Pd4Ni4PtFeCo2 (P1, triclinic) by HSE → net magnetic moment 1.1 μB per atom
Ge2Ga2S5 (P-3m1, trigonal), (0001) plane strained biaxially by -3.6%, remaining dimensions unchanged by HSE → density of states within about 0.2 eV of the Fermi level 0.091 states/eV per atom
Co7W (Fm-3m, cubic), -1% (001) biaxial strain by v2-sregTM → density of states within about 0.2 eV of the Fermi level 0.827 states/eV per atom, spin polarisation near the Fermi level -68.27 %, largest spin moment on one atom 2.016 μB
MoWY2Si2C (Cm, monoclinic) by LDA → density of states within about 0.2 eV of the Fermi level 0.275 states/eV per atom
Hg2Zn5S7 (R3m) by HSE → volume 22 Å³ per atom
pyrite-type SiN2, -1.2% uniaxial strain parallel to [001] by r²SCAN (remark: doubtful) → hole mass (harmonic mean over directions) 0.710 m_e
MgUSr2O6 (Fm-3m, cubic) by CHGNet 0.3.0 (machine-learned potential) → shear modulus (Hill average) 43.92 GPa, Young's modulus (Hill average) 117.1 GPa, elastic constant C11 185.9 GPa, elastic constant C12 82.59 GPa, elastic constant C44 39.40 GPa, Poisson's ratio (Hill average) 0.333
CBr3F (fluorotribromomethane) (Pnma, orthorhombic), at a pressure of 1.5 GPa by GLLB-SC (remark: doubtful) → mean electron effective mass 1.50 electron masses
MgHg5S6 (R32) by HSE → theoretical band gap 1.0 eV
PbGe3O8 (C2/m, monoclinic), -1.6% uniaxial strain parallel to [010] by SCAN → mean electron effective mass 0.20 electron masses
Si5Ge6C (P3m1, trigonal), +0.75% uniaxial strain parallel to [0001] by GGA-PBEsol → volume 20 Å³ per atom
Zn4CdMgO6 (P3, trigonal), -3% (0001) biaxial strain by r²SCAN → energy relative to the unstrained cell 14.81 meV/atom, mean in-plane stress, positive in tension -6.244 GPa